compound	space group	system	functional	remark	result
the reaction N2O* → NO* + N* on Rh(111) precovered with 1.9 (MeCp) per nm²	-	1.57 nm² cell	RPBE//rev-vdW-DF2	the clean surface's cell may differ in width	coverage-induced shift of the transition-state energy from its clean-surface value, both relative to the gas phase 0.13 eV
adsorbate-free Pt(111)	-	N atom (bonded to 2 C and Hf; one of 2 alike) of intact adsorbed Hf(NMe2)4, θ = 0.94 nm⁻²	r2SCAN on r2SCAN+rVV10 geometries	-	ground-state QTAIM charge of N -1.27 e; Bader charge of N with the core hole (hole charge included) -1.18 e; adsorbate's uptake of Bader electrons in response to core ionisation (overstates the charge transfer) 0.59
reaction [Y(C6H6O7)(H2O)5]⁺(aq) ⇌ [Y(C6H5O7)(H2O)5](aq) + H⁺(aq)	-	ligand, in any protonation state: citrate	PBE0-D3(BJ)/SMD//B3LYP-D4 with no outer waters and a literature proton hydration energy	the same calculation in ωB97M-V/SMD missed its lab check; the method's mean absolute error on like measurements is 4.1 log units	negative base-10 logarithm of the acid dissociation constant at 25 °C 3.3
free-standing (010) slab of polar orthorhombic (Pca21) HfO2 with 6 cation layers	-	polar axis c, 2×1 cell, bare, doped with 2 Gd for Hf and 1 O vacancy per 53 Å² cell, dopants in the second cation layer at the face with the higher vacuum level before doping	PBEsol on r2SCAN+rVV10 geometries	not checked against measurements	dopant formation energy with bixbyite Gd2O3 as source and monoclinic HfO2 as sink -0.348 eV per Gd; Δ(ΔE_vac) on doping (higher minus lower vacuum-level face of the undoped film) -0.41 eV
one Zn atom filling a single Si vacancy 5.0 Å beneath the Ni/Si-terminated (010) facet of NiSi	-	indexed with b < a < c	rev-vdW-DF2	this method missed its lab check on pure metals	substitution energy of Zn for Si relative to bulk Zn and bulk Si 0.70 eV
amorphous oxide of In and Ga in the atomic ratio 1:1	-	O atom (neighbours Ga at 1.88 Å (which has 4 O), In at 2.04 Å (4 O), In at 2.18 Å (5 O); 2.31 Å from the defect) at an O vacancy holding one H (charge +1; as H on metal; the missing O was bonded to 3 In and 1 Ga; nearest metals In at 2.0 Å, In at 2.1 Å, Ga at 2.4 Å, In at 2.6 Å and In at 3.8 Å)	LAK ΔSCF on r2SCAN geometries	not checked against measurements; a learned potential made the glass; without the cell's charged background, about 0.2 eV higher per unit of positive charge	XPS chemical shift ΔEb of the O 1s level relative to its mean in the defect-free film 0.27 eV
β-trisilicon tetranitride	-	zinc atom occupying a silicon lattice site, neutral charge state, spin moment 2 μB, defect density 1×10²⁰ cm⁻³, orientationally averaged	PBEsol (partly with r2SCAN force constants) + T-matrix and Boltzmann transport	the same calculation in r2SCAN missed its lab check; leaves out scattering by the defect's spin or reorientation; may not be converged in the phonon mesh; this method makes the pure crystal's conductivity far too high; the force constants are rough; sensitive to a small gap between the defect's levels	κ_lat at 300 K with boundary scattering (L = 20 nm) 14.3 W/mK; κ_lat at 300 K with boundary scattering (L = 100 nm) 23.4 W/mK; κ_lat at 300 K with boundary scattering (L = 1000 nm) 35.2 W/mK
HfO2/GaN(0001) interface with a nearby nitrogen vacancy	-	0.9 Å into the GaN from interface 2, the N face, (000-1), of GaN against HfO2, total charge +2, reaction: H in the N vacancy → the vacancy + H on a nearby anion	hybrid DFT (HSE06)	one path at one site in one model; the products have a lower arrangement; not checked against measurements	energy of the transition state relative to the final state 1.17 eV; EFS − EIS 0.88 eV
HfO2	Pca21	N on O's site next to Y on Hf's site, in its lowest form at each charge	DFT (r2SCAN)	the supercell may bias an open shell's anisotropy; not checked against measurements	strain derivative of the defect formation energy, dE_f/dε, for biaxial tension in the (001) plane, q = +1, EF at the VBM -209 meV/%; ∂E_form/∂ε for [100] uniaxial loading with free lateral relaxation, tensile strain positive, charge +1, Fermi energy at the VBM -16 meV/%
Mo(110)-(2×1)-O (θ = 1/2, 3-fold hollow sites)	-	O atom (in C11H19O2; bonded to C, and to 2 Mo of the surface; one of 2 alike) of reacted 2,2,6,6-tetramethyl-3,5-heptanedione (enol) (split into C11H19O2 (on Mo) and H (on O)), θ = 0.55 nm⁻²	PBEsol ΔSCF on r2SCAN+rVV10 geometries	its lab check passed, but had no case like this; other products may be lower	BE(O 1s) relative to the Fermi edge with single-line experimental calibration 532.30 eV
polar orthorhombic (Pca21) HfO2 with Sn on 6.25% of the cation sites	-	+2% biaxially strained (111) film, disorder represented by a single Hf30Sn2O64 SQS, concerted polarization flip via Pbcm as the oxygens pass between cations from one side of their plane to the other	DFT (r2SCAN)	the same calculation in r2SCAN+rVV10 missed its lab check; real films switch at far lower fields	forward intrinsic coercive field (maximum-slope estimate from the switching path) 17.9 MV/cm; Ec,int from the path's maximum slope, backward direction 18.4 MV/cm
cubic indium(III) phosphide	F-43m	selenium atom occupying a phosphorus lattice site paired with the hydrogen interstitial, charge 0, atom: In with 1 H at 1.90 Å, 3 P at 2.54 Å and 1 Se at 3.13 Å, 1.9 Å from the defect	PBEsol ΔSCF on r2SCAN geometries	such values missed their lab check, which had only other elements; one k-point can split like atoms by about 0.3 eV	In 3d XPS chemical shift relative to the defect-free host -0.30 eV
second transition state in the aqueous cleavage of the Ge-Ge bond of Ge(GeH3)(OH)2-GeH3 (a cluster model of germanium) by F⁻	-	1 further explicit water, etchant at 1 mol/L, associative path; at this point: Ge-Ge breaks	B3LYP-D4/C-PCM	-	length of the Ge–Ge bond to the leaving group 3.543 Å; imaginary frequency magnitude 32 cm^-1
aluminium	Fm-3m	vacancy-assisted iron migration, substitutional on the Al site, paired with V_Al	DFT (r2SCAN)	not checked against measurements	3D migration barrier 1.32 eV; highest saddle-point energy for solute jumps, relative to the most stable solute–vacancy pair 1.32 eV; vacancy–solute binding energy, positive for attraction 0.00 eV
O2 on hydroxylated α-Al2O3(1-102) (4.1 terminal OH, 4.1 bridging OH per nm²)	-	molecular adsorption, coverage 0.82 nm⁻²	r2SCAN+rVV10	-	sum of the net atomic Bader charges over the adsorbate -0.06 e; adsorption-induced vacuum level shift -0.12 eV; modulus of the adsorbate's Hirshfeld-projected spin magnetic moment 1.91 μ_B
free-standing (001) slab of polar orthorhombic (Pca21) HfO2 with 6 cation layers	-	c-axis polarization, 1×2 cell (52 Å²) containing 1 O vacancy and 2 Sm in place of Hf, the dopants in the outermost cation plane on the P− side, with 2 OH⁻ adsorbed on P+ and 2 H⁺ on P−	one-shot HSE06 on r2SCAN+rVV10 orbitals and geometries	the same calculation in r2SCAN+rVV10 missed its lab check; the doped film is only metastable with the dopants in the middle; includes a rearrangement of a face with the dopants in the middle	energy of segregation from the centre of the film (negative if favourable) -0.429 eV per Sm